Computed values

hexagonal Mo$_2$N(10$\bar{1}$0) slab in P6$_3$/mmc by DFT-r2SCAN => WF 4.67 eV [expt.: Mo2N (phase not stated): work function 5.33 eV]
trigonal SrZr$_2$CN$_2$(0001) slab in P$\bar{3}$m1 by DFT-r2SCAN => WF 2.46 eV
orthorhombic Ta$_3$SiN(130) slab in Cmcm by DFT-r2SCAN => WF 3.99 eV
monoclinic Ti$_2$Te$_3$S(10$\bar{1}$) slab in C2/m by r2SCAN+rVV10 => WF 5.08 eV